Simulation summary

aqueous-phase scission of the molybdenum–oxygen bond in MoO2(OH)-OMoO2OH (a molecular model for MoO3) by H3PO4, explicit solvation by 3 further H2O, 1 mol dm⁻³ etchant, mechanism in which the metal first coordinates the new ligand by B3LYP-D4/C-PCM (remark: this method missed its lab check; the metal has fewer neighbors than in many solids, so may react far more easily than its film; the metal may hold too few waters; ωB97M-V's barriers on metals are below measured ones; forms with a further bridge, which can be much lower, were left out) => rise in G at 25 °C evaluated between the same two points as the ωB97M-V barrier 41.0 kJ/mol
the aqueous cleavage of the Si-Si bond of SiF3-SiH2F (a cluster model of silicon) by HF, 3 further explicit waters, etchant at 1 mol/L, associative path by B3LYP-D4/C-PCM (remark: this method missed its lab check) => rise in G at 25 °C evaluated between the same two points as the ωB97M-V barrier 118.8 kJ/mol
the aqueous cleavage of the Ti-N bond of TiF3-NH2 (a cluster model of the oxidised surface of a nitride of Ti) by H2O2 (keeping its O-O bond), 3 further explicit waters, etchant at 1 mol/L, a path on which the metal first binds the new group by B3LYP-D4/C-PCM (remark: this method missed its lab check; the metal has fewer neighbors than in many solids, so may react far more easily than its film; the metal may hold too few waters; ωB97M-V's barriers on metals are below measured ones) => rise in G at 25 °C evaluated between the same two points as the ωB97M-V barrier 39.9 kJ/mol
the aqueous cleavage of the Si-Si bond of SiH(SiH3)(OH)-SiH3 (a cluster model of silicon) by HF with H3O⁺, 3 further explicit waters, etchant at 1 mol/L, its parts already together, associative path by B3LYP-D4/C-PCM (remark: this method missed its lab check) => rise in G at 25 °C evaluated between the same two points as the ωB97M-V barrier 126.0 kJ/mol
Si-Si oxidation in SiH2F-SiH3 (Si cluster model) by aqueous H2O2 + HF, 3 extra explicit H2O, preassociated etchant at 1 mol/L, concerted oxidation by B3LYP-D4/C-PCM (remark: this method missed its lab check) => rise in G at 25 °C evaluated between the same two points as the ωB97M-V barrier 67.7 kJ/mol
B-O cleavage by aqueous OH⁻ etchant in a B(OH)2-OSi(OH)3 cluster model of BSG (borosilicate glass), 6 additional explicit water molecules, 1 M etchant, associative mechanism by B3LYP-D4/C-PCM (remark: this method missed its lab check) => rise in G at 25 °C evaluated between the same two points as the ωB97M-V barrier 38.7 kJ/mol
Si-H scission by H2O (aq., SiH(GeH3)(OH)-H cluster for SiGe), +3 explicit H2O, pure H2O, associative by B3LYP-D4/C-PCM (remark: this method missed its lab check) => rise in G at 25 °C evaluated between the same two points as the ωB97M-V barrier 113.3 kJ/mol
HF2⁻ attack on Ge(GeH3)(SiH3)2–H (molecular model of SiGe) in water with rupture of the Ge–H bond, 3 extra explicit H2O, [etchant] = 1 M, direct route, no adduct by B3LYP-D4/C-PCM (remark: this method missed its lab check; ωB97M-V's barriers for Ge and SiGe are far above those from measured etch rates) => rise in G at 25 °C evaluated between the same two points as the ωB97M-V barrier 140.6 kJ/mol